First-principles data

* gold bismuth antimonide Au₃Bi₅Sb [P31m]: r2SCAN+rVV10 reflectance at 450 nm 83 %, reflectance at 550 nm 83 %, reflectance at 633 nm 80 %, reflectance at 650 nm 81 %